Simulation summary

hybrid DFT (HSE06) predicts that Ba2BiTaO6 in C2/m ((010) in-plane biaxial strain of +3%) has a volume of 16.2 A^3/atom.

DFT (r2SCAN) predicts that Hf4AlC3 in P63/mmc has an a-axis length of 3.281 Å, a lattice constant c of 24.89 Å, a D_calc of 11.12 g/cm3, an avg. NN distance r_NN of 2.347 Å, a minimum distance from C to its nearest neighbors of 2.223 Å and a longest C–X distance (X = first-shell neighbor) of 2.377 Å.

hybrid DFT (HSE06) gives Cd3Sn2Se3TeS in Cm (same cell size and shape as Cd3Zn2Se3TeS) (remark: doubtful: a control may not isolate what it is meant to, or may not be quite as described) a calculated VBM–CBM gap of 1.52 eV.

optPBE-vdW predicts that Mo3ZrS7Te in Pm (same cell size and shape as Mo3VS7Te) has a N(E) within ~0.4 eV of E_F of 0.413 states/eV per atom.

DFT (r2SCAN) gives PbPd6Bi in Cmmm (Cmmm ordered phase) a D_calc of 12.84 g/cm3, an avg. NN distance r_NN of 2.882 Å, an a-axis length of 5.782 Å, a b-axis lattice constant of 17.32 Å and a lattice constant c of 8.170 Å.

HISS gives Ag2CuAl in P4/mmm (on the lattice of Ni2CuAl) a N(E) within ~0.2 eV of E_F of 0.182 states/eV per atom, an average band velocity magnitude at E_F of 14.60 10⁵ m/s, a C11 of 585.0 GPa, a C12 of 331.0 GPa, a C13 of 454.1 GPa and a C33 of 438.8 GPa.

r2SCAN+D3(BJ)-ATM gives CI3F3Ge in C2/m a formation enthalpy of -1.13 eV/atom.

MACE-MPA-0 (machine-learned potential) gives Ca2IrInO6 in C2/m a bulk elastic modulus of 135 GPa.